First-principles data

Formula; Space group; Functional; Remark; Formation energy [eV per atom]
Zn4SiGeO8; F-43m; DFT-LDA; doubtful: it includes the strain energy of another functional's geometry; -2.0
NbNiIrPt; Pmmm; HSE06 hybrid DFT; -; -0.6